| compound | case | method | work function φ [eV] |
|---|---|---|---|
| ZrTaC | slab cut parallel to the (110) plane, about 9 Å thick (on the ordered crystal's own axes) | PBEsol | 3.04 |